formula	space group	theory	result
SrRhSn$_4$	Cmcm	r²SCAN	permittivity at 633 nm (ε1) -9.9; permittivity at 633 nm (ε2) 21
Zr$_4$C$_3$	C2/m	r²SCAN	mean Bader basin volume (Zr) 15.0 Å³; mean Bader basin volume (C) 15.1 Å³
La$_2$Ag$_3$Zn$_4$Ga	P-4m2	r²SCAN	quadrupole coupling size (Ga) 23.3 MHz; highest NQR line (Ga) 11.7 MHz
ScAlO3 perovskite	Pnma	r²SCAN	r2SCAN gap without the coupling 5.19 eV
Rb$_3$PmTb$_2$Se$_6$	C2/m	r²SCAN+rVV10	nearest neighbours (Tb–Se) 2.89 Å; nearest neighbours (Pm–Se) 2.94 Å; nearest neighbours (Rb–Se) 3.38 Å
Rb$_3$CePa$_2$O$_9$	P-3m1	r²SCAN	nearest neighbours (Pa–O) 2.14 Å; nearest neighbours (Ce–O) 2.25 Å; nearest neighbours (Rb–O) 3.09 Å
Rb$_2$BiScTe$_4$	P2/m	r²SCAN shifted to the HSE06 gap + SOC	refractive index at 589 nm (nearly perpendicular to the ab plane) 3.19; refractive index at 589 nm (along b) 3.83; refractive index at 589 nm (at 5° from a) 4.72
Ni$_5$Rh$_2$Pt$_2$	C2/m	r²SCAN	electrons per atom (filled shells, Ni 3d) 8.7; band centre from the Fermi level (filled shells, Ni 3d) -2.24 eV; electrons per atom (filled shells, Rh 4d) 8.3; band centre from the Fermi level (filled shells, Rh 4d) -2.89 eV; electrons per atom (filled shells, Pt 5d) 9.0; band centre from the Fermi level (filled shells, Pt 5d) -3.77 eV